We ran derived from the RPA on formation and cohesion (on PBEsol's orbitals) on D022-TiGa3 (I4/mmm, No. 139) and found that its compound formation energy per gallium atom in the random phase approximation is -0.54 eV.